DFT results

With DFT (r2SCAN), we obtain for CaAg10In2 [Fmmm] an average QTAIM atomic volume of Ca of 15.4 Å3, an average QTAIM atomic volume of Ag of 20.2 Å3 and an average QTAIM atomic volume of In of 19.8 Å3.
With r²SCAN+U+rVV10, we obtain for Cs2LiVCl6 [P-3m1] a compression modulus of 20 GPa.
With r²SCAN+U+rVV10 shifted to the HSE06 gap, we obtain for CsScVBr6 [P312] a photon energy hν at the 1 per micron onset of direct absorption of 3.30 eV, a computed offset of the absorption onset above the band gap of 0.08 eV, a photon energy hν at the 10 per micron onset of direct absorption of 3.40 eV, a direct contribution to the absorption coefficient at 589 nm of 0.00 per μm and an ideal PCE at 0.5 μm absorber thickness (direct transitions only) of 1.3 %.
Calculations on In$_2$SeS$_2$ [I4$_1$md] with r²SCAN+rVV10 yield a ΔH$_f$ of -0.67 eV atom⁻¹.
With r²SCAN+rVV10, we obtain for RbTl$_2$CdBr$_5$ [I4/mcm] a ΔH$_f$ of -1.22 eV atom⁻¹.
With DFT (r2SCAN), we obtain for Mg$_2$Rh$_6$C [Fm-3m] a cell volume per atom of 13.5 Å³ per atom.
With DFT (r2SCAN), we obtain for La$_6$In$_5$Sn [Immm] an In 5p orbital occupancy per atom of 1.9, an In 5p-band center vs. E$_F$ (occupied states) of -1.62 eV, a Sn 5s orbital occupancy per atom of 1.4, a Sn 5s-band center vs. E$_F$ (occupied states) of -7.35 eV, a Sn 5p orbital occupancy per atom of 2.7 and a Sn 5p-band center vs. E$_F$ (occupied states) of -2.01 eV.
With r²SCAN+rVV10, we obtain for CaRhSb$_2$ [R3m] a N(E$_F$) including spin-orbit coupling of 0.35 per eV per atom.
With hybrid DFT (HSE06), we obtain for K$_4$V$_2$O$_5$Se$_2$ [C2/m] a computed direct band gap of 2.40 eV and a computed electronic band gap E$_g$ with SOC included of 2.23 eV.
With DFT (r2SCAN), we obtain for Ca$_3$Ir$_4$Ga$_4$ [I-43m] an average Bader charge of Ca of 1.43 e, an average Bader charge of Ir of -1.23 e and an average Bader charge of Ga of 0.16 e.
Calculations on ordered Mg$_{0.5}$Zn$_{0.5}$Se [R3m] with r²SCAN+rVV10 shifted to the HSE06 gap yield a RI (long-wavelength limit) of 2.27, a high-frequency dielectric constant ε$_∞$ of 5.17, a real part of the complex refractive index at 589 nm of 2.40, a long-wavelength refractive-index anisotropy of 0.020, a birefringence at 589 nm of 0.035 and an Abbe value of 12.
Calculations on WFeB [P-62m] with r²SCAN with spin–orbit coupling yield an orbital moment per W atom (M ∥ c) of -0.010 μ_B, an orbital moment per Fe atom (M ∥ c) of 0.092 μ_B, a m$_{orb}$(W) for M ∥ [120] of -0.010 μ_B and a m$_{orb}$(Fe) for M ∥ [120] of 0.080 μ_B.
With DFT (r2SCAN), we obtain for CaAlNbO$_5$ [C2/c] an average QTAIM atomic volume of Ca of 12.5 Å3, an average QTAIM atomic volume of Al of 3.5 Å3, an average QTAIM atomic volume of Nb of 8.7 Å3 and an average QTAIM atomic volume of O of 15.2 Å3.
With r²SCAN+U, we obtain for MgMnFeO4 [P4122] a Mn 3d orbital occupancy per atom of 4.9, a DOS-weighted average of E − E$_{VBM}$ over occupied Mn 3d states of -4.04 eV, a Fe 3d orbital occupancy per atom of 5.6, a DOS-weighted average of E − E$_{VBM}$ over occupied Fe 3d states of -6.59 eV, an O 2p orbital occupancy per atom of 5.2 and a DOS-weighted average of E − E$_{VBM}$ over occupied O 2p states of -3.82 eV.
With r²SCAN+rVV10 shifted to the HSE06 gap, we obtain for Pb$_9$O$_4$Br$_{10}$ [P4/n] a photon energy hν at the 1 per micron onset of direct absorption of 3.84 eV, a computed offset of the absorption onset above the band gap of 0.22 eV, a photon energy hν at the 10 per micron onset of direct absorption of 4.09 eV, a direct contribution to the absorption coefficient at 589 nm of 0.00 per μm and an ideal PCE at 0.5 μm absorber thickness (direct transitions only) of 0.3 %.
Calculations on Ni3Cu2Ga8 [Cmmm] with DFT (r2SCAN) yield a principal EFG component V$_{zz}$ at the Cu site of 0.54 ×10²¹ V/m², a η$_Q$(Cu) of 0.29, a modulus of the copper nuclear quadrupole coupling e²Qq/h of 2.86 MHz and a highest Cu NQR frequency of 1.45 MHz.
With DFT (r2SCAN), we obtain for Li(O2)4 [R-3m] a cell volume per atom of 12.1 Å³ per atom.
With DFT (r2SCAN), we obtain for Na$_2$InO$_2$F [Pmmn] an effective mass of electrons of 0.45 m₀.
With DFT (r2SCAN), we obtain for La8IrAg2 [C2/m] a principal EFG component V$_{zz}$ at the Ag site of 8.86 ×10²¹ V/m² and a η$_Q$(Ag) of 0.47.
Calculations on Y$_8$IrIn$_3$ [P6$_3$mc] with DFT (r2SCAN) yield a compression modulus of 57 GPa.
With DFT (r2SCAN), we obtain for Zr$_3$FeZn [Fmmm] a net magnetization of 0.00 Bohr magnetons per atom.
Calculations on Na$_{10}$SrSi$_{12}$ [I-43m] with DFT (r2SCAN) yield an electron DOS effective mass of 2.3 m₀, a conduction band effective density of states N$_c$ at 300 K of 8.6e+19 per cm³, an energy separation to the next conduction band of 0.34 eV, a hole effective mass m$_p$* of 1.9 m₀, an effective hole mass for density of states calculations of 4.7 m₀ and a valence band effective density of states N$_v$ at 300 K of 2.5e+20 per cm³.
With r²SCAN+rVV10, we obtain for C$_8$H$_{20}$F$_4$O$_4$Te [P2$_1$] an electron effective mass along the b axis of 20 m₀ and a m$_e$* at 10° from [101] of 22 m₀.
Calculations on CdSnBrCl$_3$ [Cmcm] with hybrid DFT (HSE06) yield a computed bandgap energy of 3.25 eV.